Task: estimate the r2SCAN on r2SCAN+rVV10 geometries result for an F atom (bonded to Si; one of 3 alike) of intact adsorbed SiF4 on fluorinated (-111) surface of monoclinic HfO<sub>2</sub> with 18.3 F atoms per nm² (coverage 0.76 per nm²) (remark: the surface is metastable, as it has a lower form).
Answer: initial-state Bader charge of F (no core hole) -0.81 e, final-state Bader charge of F, including the core-hole charge 0.03 e, gain in QTAIM electron population of the adsorbate due to the core hole (exaggerates the charge transfer) 0.04 and spread of the F 1s initial-state shifts across like atoms (highest minus lowest) 0.10 eV

Task: estimate the r2SCAN on r2SCAN+rVV10 geometries result for an F atom (bonded to N; one of 3 alike) of intact adsorbed NF3 on bare W(110) (coverage 0.88 per nm²) (remark: at best metastable, as a reacted form is lower).
Answer: initial-state Bader charge of F (no core hole) -0.30 e, final-state Bader charge of F, including the core-hole charge 0.11 e, gain in QTAIM electron population of the adsorbate due to the core hole (exaggerates the charge transfer) 0.85 and spread of the F 1s initial-state shifts across like atoms (highest minus lowest) 0.08 eV

Q: What does r²SCAN give for a complex of F substituting for O and Zr substituting for Al (FO–ZrAl) in sapphire (alumina) (charge -2, atom: F with 2 Al at 1.81 to 1.93 Å, 5 O at 2.17 to 2.36 Å and 1 Zr at 2.20 Å, part of the defect)?
A: The ground-state partial charge on fluorine from Bader analysis is -0.92 e.

Q: What does r²SCAN give for one additional F atom incorporated in an amorphous Ru<sub>37</sub>Ta<sub>37</sub>N<sub>26</sub> matrix (in one cell, at the highest saddle of the easiest endless path, with nearby atoms Ta 2.07, Ta 2.13, Ru 2.14, Ru 2.24 Å away) (remark: a learned potential made the glass)?
A: The F Bader charge is -0.81 e, the est. partial vol. of F is 14.8 Å^3 and the largest displacement of any host atom (here Ta) is 0.53 Å.

Q: What does r2SCAN on r2SCAN+rVV10 geometries give for an F atom (bonded to Cl, and to Ti of the surface; one of 2 alike) of intact adsorbed ClF3 on bare TiO<sub>2</sub> anatase (101) surface (coverage 0.86 per nm²) (remark: at best metastable, as a reacted form is lower; less sure, as electrons probably drifted into a level that the hole pulls down)?
A: The final-state Bader charge of F, including the core-hole charge is 0.04 e and the gain in QTAIM electron population of the adsorbate due to the core hole (exaggerates the charge transfer) is 0.27.

Q: What does r²SCAN give for an added F atom (bonded to 5 Ti at 2.18 to 2.37 Å; 2.3 Å into the electrode from the electrode's outer plane) at interstitial F (2.3 Å into the electrode from the electrode's outer plane) in a stack of monoclinic HfO<sub>2</sub>(010) slab contacted on both sides by TiN(001) (remark: one small model of the interface; the stack has a lower, rebuilt form; includes a wider rearrangement of the stack; atoms move off their sites)?
A: The ground-state atoms-in-molecules (AIM) charge on F is -0.87 e.

Q: What does r²SCAN give for F on O's site next to Si on Ge's site in alpha-quartz GeO2 (P3121) (charge +1, atom: F with 1 Si at 1.59 Å, part of the defect)?
A: The ground-state partial charge on fluorine from Bader analysis is -0.85 e.

Task: estimate the r²SCAN result for a complex of O substituting for F and Y substituting for Ca (OF–YCa) in fluorite calcium fluoride (charge 0).
Answer: ⟨q<sub>Bader</sub>⟩ over 3 F atoms at 2.3 Å from the defect centre -0.84 e, ⟨q<sub>Bader</sub>⟩ over 3 Ca atoms at 2.9 Å from the defect centre 1.67 e, ⟨q<sub>Bader</sub>⟩ over 3 F atoms at 2.9 Å from the defect centre -0.84 e, q<sub>Bader</sub>(F) for one atom 3.5 Å from the defect center -0.85 e, ⟨q<sub>Bader</sub>⟩ over 3 F atoms at 3.6 Å from the defect centre -0.84 e and q<sub>Bader</sub>(F) for one atom 4.0 Å from the defect center -0.85 e

Task: estimate the r²SCAN result for F at an interstitial site (F<sub>i</sub>) in cubic niobium carbide (NbC) (#225) (most stable site, F takes a site of C and pushes that atom out, F next to 6 Nb and 4 C, host C displaced off the lattice sites).
Answer: Bader charge on F -0.89 e and Bader atomic volume of fluorine 9.7 Å^3

Q: What does r2SCAN on r2SCAN+rVV10 geometries give for a surface F atom (bonded to Al; 0.1 Å below the adsorbate-free surface's top heavy atom; one of 3 alike) beside reacted HBr (split into Br (on Al) and H (on F)) on (0001)-oriented AlN with three-quarters of a monolayer of fluorine atoms, referenced to the topmost aluminum layer (coverage 1.00 per nm²) (remark: the slab has an unscreened polarization field; other products may be lower)?
A: The initial-state Bader charge of F (no core hole) is -0.86 e, the final-state Bader charge of F, including the core-hole charge is -0.01 e and the spread of the F 1s initial-state shifts across like atoms (highest minus lowest) is 0.16 eV.

Q: What does r²SCAN give for one additional F atom incorporated in an amorphous Ti<sub>42</sub>C<sub>17</sub>N<sub>41</sub> matrix (in one cell, at the highest saddle of the easiest endless path, with nearby atoms Ti 2.05, Ti 2.13, Ti 2.28, Ti 2.36 Å away) (remark: a learned potential made the glass)?
A: The F Bader charge is -0.82 e, the est. partial vol. of F is 0.0 Å^3 and the largest displacement of any host atom (here N) is 1.07 Å.

Task: estimate the r2SCAN on r2SCAN+rVV10 geometries result for an F atom (bonded to C; one of 6 alike) of intact adsorbed hexafluoroacetylacetone (enol) on clean InP(110) slab (coverage 0.68 per nm²).
Answer: initial-state Bader charge of F (no core hole) -0.67 e, final-state Bader charge of F, including the core-hole charge 0.06 e, gain in QTAIM electron population of the adsorbate due to the core hole (exaggerates the charge transfer) 0.18 and spread of the F 1s initial-state shifts across like atoms (highest minus lowest) 0.42 eV

Q: What does r²SCAN give for F on O's site next to Si on La's site in hexagonal La2O3 (P-3m1) (charge 0, on the O site with 4 La at 2.37 to 2.45 Å, atom: F with 3 La at 2.46 to 2.50 Å and 3 O at 2.80 to 3.08 Å, part of the defect)?
A: The ground-state partial charge on fluorine from Bader analysis is -0.83 e.

Task: estimate the r2SCAN on r2SCAN+rVV10 geometries result for an F atom (bonded to B) of intact adsorbed BF3 on β-Si3N4(0001) with 6.0 OH and 6.0 NH per nm² (coverage 0.67 per nm²) (remark: the surface is metastable, as it has a lower form; a bond of the surface opens).
Answer: initial-state Bader charge of F (no core hole) -0.84 e, final-state Bader charge of F, including the core-hole charge 0.01 e and gain in QTAIM electron population of the adsorbate due to the core hole (exaggerates the charge transfer) 0.10

Q: What does r²SCAN give for F trapped at a vacancy in Os (P63/mmc) (F next to 3 Os)?
A: The Bader charge on F is -0.64 e and the Bader atomic volume of fluorine is 8.3 Å^3.

Task: estimate the r2SCAN on r2SCAN+rVV10 geometries result for an F atom (in F3S; bonded to S; F-S 1.60 Å) of reacted SF6 (split into F3S (on Ge), F (on Ge) and 2 × F (on Si)) on bare Si0.5Ge0.5(100), with buckled dimers (p(2×2)) (coverage 0.82 per nm²) (remark: one random arrangement of the alloy; other products may be lower; less sure, as electrons probably drifted into a level that the hole pulls down).
Answer: final-state Bader charge of F, including the core-hole charge 0.01 e and gain in QTAIM electron population of the adsorbate due to the core hole (exaggerates the charge transfer) 0.42

Task: estimate the r²SCAN result for a complex of F substituting for O and Ge substituting for Y (FO–GeY) in bixbyite yttrium oxide (charge 0, on the Y site with 6 O at 2.28 Å, atom: F with 3 Y at 2.25 to 2.42 Å and 2 O at 2.75 to 2.78 Å, part of the defect).
Answer: ground-state partial charge on fluorine from Bader analysis -0.85 e